Simulation summary

With PBEsol, we obtain for a neutral H vacancy in a sheet of Si3H (32-atom cell) a net μ_spin per cell of 1 Bohr magnetons and a max. atomic spin moment ms of 0.223 Bohr magnetons.
Calculations on a Va_N⁰ center (next to 2 Al and 2 B) in orthorhombic AlBN₂ (#26) (64-atom supercell) with PBEsol yield a net μ_spin per cell of 1 Bohr magnetons and a max. atomic spin moment ms of 0.057 Bohr magnetons.
With PBEsol, we obtain for a Va_Mg⁰ center in cubic magnesium zinc oxide (Mg₃ZnO₄) (#221) (32-atom supercell) (remark: doubtful: the moment doesn't fit the electron count, so bands are partly filled on this k-mesh) a net μ_spin per cell of 0.764 Bohr magnetons and a max. atomic spin moment ms of 0.048 Bohr magnetons.
Calculations on a Bi_Te⁰ center (next to 3 Bi) in a sheet of GeBiSbTe₄ (28-atom supercell) with PBE (remark: doubtful) yield a net μ_spin per cell of 0.299 Bohr magnetons and a max. atomic spin moment ms of 0.047 Bohr magnetons.
With revPBE, we obtain for a Sb_Si center (site 2 of 4) in orthorhombic Si₆CGe₅ (#25) (1 out of 12) (remark: doubtful) a net μ_spin per cell of 0.421 Bohr magnetons and a max. atomic spin moment ms of 0.078 Bohr magnetons.
Calculations on a neutral As vacancy in In2PAs (P-4m2) (32-atom cell) with revPBE+D3(BJ) (remark: doubtful) yield a net μ_spin per cell of 0.460 Bohr magnetons and a max. atomic spin moment ms of 0.054 Bohr magnetons.
With r2SCAN, we obtain for a Ti_Mn center in triclinic sodium manganese dioxide (NaMnO₂) (#2) (1 out of 8) a net μ_spin per cell of 3.022 Bohr magnetons and a max. atomic spin moment ms of 3.932 Bohr magnetons.
With r2SCAN, we obtain for an O_F center in tetragonal calcium chromium fluoride (CaCrF₄) (#140) (1 out of 16) a net μ_spin per cell of 15 Bohr magnetons and a max. atomic spin moment ms of 3.741 Bohr magnetons.